Simulation summary

compound	case	functional	remark	result
Hf(HCl)(NH2)Cl2/HfN(100) with mixed Hf/N termination	-	rev-vdW-DF2	the program warned about an electronic state	smallest bond length between Hf of the adsorbate and N of the surface 2.10 Å; shortest adsorbate-surface Hf-Hf bond length 3.08 Å; smallest bond length between Cl of the adsorbate and Hf of the surface 2.62 Å; smallest bond length between N of the adsorbate and Hf of the surface 2.28 Å; longest intra-adsorbate Hf-Cl bond length 2.83 Å; d(Cl–H) in the adsorbate 1.31 Å
the gas-phase dissociative electron attachment e⁻ + YOF → YF + O⁻	-	B2GP-PLYP-D3(BJ)//ωB97X-D3(BJ)	not checked against measurements	thermodynamic threshold energy at 0 K 4.77 eV
clean TiN(100)	O atom (bonded to C, and to Ti of the surface; accepting an H bond from O) of intact adsorbed hexafluoroacetylacetone (enol), 0.86 nm⁻² coverage	r2SCAN+rVV10	at best metastable, as a reacted form is lower	r(O-C) 1.34 Å; length of the O-Ti bond to the substrate 2.01 Å; r(H···A) as hydrogen-bond acceptor from O–H 1.91 Å; vertical position with respect to the top non-H surface atom prior to adsorption 2.0 Å
reaction C6H6* → cyclo[CCHCHCHCHCH]* + H* on Si-terminated Mo3Si(110)	-	r2SCAN+rVV10//rev-vdW-DF2	the same calculation in rev-vdW-DF2 missed its lab check	forward barrier E_a,fwd, referenced to the adsorbed reactant 1.11 eV; transition-state energy relative to the gas-phase reactant 0.53 eV
amorphous SiO2 with 4.1 OH per 100 Å² of surface	reaction O-H* + Hf(OtBu)4 → O-Hf(OtBu)3* + tBuOH (Hf(OtBu)4 = tetrakis(tert-butoxo)hafnium) at a full inhibitor layer of (dimethylamino)trimethylsilane (bound by SiMe3(NMe2) + H* → SiC3H9* + C2H7N; 2.8 per nm²), less one molecule per cell,, 1.45 nm² surface unit cell	r2SCAN+rVV10	one patch of a glass that a learned potential made; the slab has a lower form	q_Bader of the reacting H atom at the transition state 0.65 e; q_Bader of the reacting Hf atom at the transition state 2.66 e
In(CH3)3···HCOOH precursor complex on the gas-phase protolysis pathway to In(HCOO)(CH3)2 + CH4	S = 0	r2SCAN-D4//ωB97X-D3(BJ)	not checked against measurements	298 K enthalpy referenced to the isolated reactants -52.2 kJ mol⁻¹
one adsorbed Ir atom at an A-type step (square microfacet) of Ir(111) with an alternating Ir–Si step edge	-	transition-state theory on r2SCAN+rVV10	this method missed its lab check on barriers; the added element's arrangement is assumed; the prefactor is assumed, and may be tenfold off	jump rate per path over the step edge to the lower terrace at 25 °C 1.4e+09 s⁻¹; jump rate per path over the step edge to the lower terrace at 100 °C 6.5e+09 s⁻¹; jump rate per path over the step edge to the lower terrace at 250 °C 3.8e+10 s⁻¹; jump rate per path over the step edge to the lower terrace at 400 °C 1e+11 s⁻¹
aqueous-phase Si–N bond cleavage by H2O in the silicon nitride model cluster Si(NHSiH3)2(NH2)-NH2	3 additional explicit water molecules, pure water, associative pathway, not the lowest one found	PBE0-D3(BJ)/SMD//B3LYP-D4	this method missed its lab check; ωB97M-V's Si-N barriers are far below those from measured etch rates	Gibbs free energy barrier at 25 °C (largest rise from the reactants or any preceding minimum) 74.8 kJ mol⁻¹